Calculated properties

HSE predicts that iron at an interstitial site in beta-silicon nitride in P63/m (charge -2, spin 1, about Cs symmetry, nucleus: N with 3 Si at 1.75 to 1.79 Å, 2.45 Å from the atom with the most spin) has a net p spin on the atom (in its PAW sphere) of 0.003 electrons. HSE predicts that copper on the hafnium site in monoclinic hafnium oxide (charge -1, spin 1, about C1 symmetry, nucleus: O with 1 Cu at 1.92 Å and 2 Hf at 2.03 to 2.10 Å, 1.92 Å from the atom with the most spin, mean of 2 alike) (remark: the ground state is unsure) has a net p spin on the atom (in its PAW sphere) of 0.150 electrons. HSE predicts that P on Al's site in alpha-Al2O3 in R-3c (charge -3, spin 1/2, about C1 symmetry, nucleus: O with 3 Al at 1.82 to 1.87 Å and 1 P at 1.87 Å, 1.87 Å from the atom with the most spin) (remark: this charge is never the stable one) has a net p spin on the atom (in its PAW sphere) of 0.045 electrons. HSE predicts that Hf on Si's site next to interstitial O in α-quartz SiO2 in P3221 (charge -1, spin 1/2, about C1 symmetry, nucleus: O with 2 Si at 1.59 to 1.61 Å, 2.61 Å from the atom with the most spin) has a net p spin on the atom (in its PAW sphere) of 0.012 electrons.